Calculations on Co2(SeO3)F2 (Pnma) with r²SCAN+U yield a calculated least direct gap of 3.73 eV. With r²SCAN0, of the electrons alone, at long wavelengths, we obtain for Al2Ca3Si3O12 (Ia-3d) a birefringence of 0.000 and a refractive index of 1.698. In experiments on it, the refractive index is 1.735 (grossular, at 589 nm). Calculations on PtBiS (P213) with r2SCAN yield a density of 11.30 g/cm³, an energy above competing phases of 57 meV/atom, a cohesive energy of 4.00 eV/atom and a states at Fermi level of 0.47 per eV per atom. Calculations on Bi2ZnZr6 (P-62m) with r2SCAN yield a calculated band gap of 0.00 eV. Calculations on GaHf4C2N (P63/mmc) (nonmagnetic calculation) with r2SCAN yield a density of 12.15 g/cm³ and a states at Fermi level of 0.317 per eV per atom. With r2SCAN, we obtain for BSb (F-43m) a net moment of 0.00 μB per atom. With HSE06, we obtain for Zn2TeO5 (C2/c) a net moment of 0.00 μB per atom. With r²SCAN+rVV10, we obtain for HgMgTe2 (R3m) a lattice thermal conductivity in its best direction at 300 K by the Boltzmann equation in r2SCAN of 1.77 W/(m K) and a rise in the lattice thermal conductivity in r2SCAN with dispersion forces at 300 K with one isotope of each element of 0.8 %. Calculations on tantalum(IV) sulfide (P-6m2) with r²SCAN+rVV10 yield a contrast of the reflectance between polarisations at 633 nm of 12 points. Calculations on Pb3CaTe4 (Cmmm) with r²SCAN+rVV10 yield a bulk modulus of 44 GPa. Calculations on the (1-10) surface of Y3CuO6 (P-1) with r²SCAN+U yield an ionization potential of 6.15 eV. Calculations on Cd2Ba3P4 (C2/m) with r²SCAN+rVV10 yield a bulk modulus of 51 GPa. With HSEsol, we obtain for AuAsO4 (C2/c) a calculated least direct gap of 3.94 eV, a density of 6.04 g/cm³ and an energy above competing phases of -49 meV/atom. Calculations on Dy2GeI2 (R-3m) with HSE06+D3 (remark: 4f moments left out) yield a net moment of 0.00 μB per atom. Calculations on Ca2Ge3O8 (C2/m) with r²SCANh yield a calculated least direct gap of 5.22 eV, a density of 4.72 g/cm³ and an energy above competing phases of 20 meV/atom. Calculations on cubic perovskite URbO3 with r²SCAN+U yield a free path beyond which half of the heat is carried at 300 K by the Boltzmann equation in r2SCAN+U of 14.3 nm and a share of the heat-carrying phonons' scattering that is by four-phonon collisions at 300 K by the Boltzmann equation in r2SCAN+U of 9.3 %. With r2SCAN, we obtain for Ag2Pd6S (1 0 0) (Fm-3m) a surface energy of 1.27 J/m². Calculations on the (100) surface of CuInAl4S8 (F-43m) with r2SCAN yield a surface energy of 0.37 J/m². With r2SCAN, we obtain for Cu3Zr (Pmmn) a net moment of 0.00 μB per atom. With r2SCAN, we obtain for Ca3VN3 (Cmcm) an energy of formation of -1.26 eV per atom. With r²SCAN+rVV10, we obtain for SnAg3Te3 (R-3) a bulk modulus of 14 GPa. With HSEsol, we obtain for CuCdAlTe3 (Cm) a volume of 29.0 Å³ per atom. Calculations on Al2Ag2SeS3 (1 1 0) (C2) with r2SCAN yield a surface energy of 0.50 J/m². Calculations on rhombohedral Sn2K2O3 with HSE06 yield a calculated least direct gap of 1.73 eV.